Simulation summary

We ran PBEsol (partly with r2SCAN force constants) + T-matrix and Boltzmann transport on silver incorporated on the carbon sublattice (Ag_C) in β-silicon carbide (+3 charge state, 1 × 10²⁰ defects per cm³, excluding phonon scattering by free carriers) (remark: the same calculation in r2SCAN missed its lab check on dopants that give free carriers; the defect's scattering is probably a little low; from a small supercell, whose images affect the defect strongly) and found that its phonon thermal conductivity at 200 K is 211 W/(m·K), its phonon thermal conductivity at 400 K is 144 W/(m·K) and its phonon thermal conductivity at 600 K is 108 W/(m·K).